When Cu2Al3(0001) surface in P-3m1 (10.0 Å film) is calculated with GGA-PBEsol, the theoretical band gap is 0.00 eV.

When SrPd2As2(100) surface in I4/mmm (6.5 Å film) is calculated with GGA-PBEsol (remark: doubtful), the density of states within about 0.2 eV of the Fermi level is 0.460 states/eV per atom.

When a V_P× center (next to 6 Ag and 3 Ca) in CaAgP in P-62m (27-atom cell, from the pure elements) is calculated with SevenNet-0 (machine-learned potential), the defect formation energy is 1.23 eV.

When a V_Ga× center (next to 1 As and 3 Sb) in Ga3AsSb2 in Cm (30-atom cell, from the pure elements) is calculated with GGA-PBE (remark: doubtful), the defect formation energy is 2.17 eV.

We ran GGA-PBEsol on a B_C center in B1 SiC (1 in 27) and found that its lattice constant a is 4.048 Å, its mean distance from the doped site to its 6 nearest neighbours is 2.046 Å and its change in volume per atom is 0.864 %.

When an O_i× center in ordered AlAs0.5Sb0.5 in R3m (28-atom cell, from the pure elements) is calculated with GGA-PBEsol, the defect formation energy is -2.13 eV.

We ran HSE06@PBE on CaZrS3(010) surface in Pnma (7.4 Å film) and found that its electron affinity is 3.57 eV.

When CsRbCu2O4(010) surface in Amm2 (10.2 Å film) is calculated with rSCAN (remark: doubtful: it includes the strain energy of another functional's geometry), the surface energy is 0.21 J/m².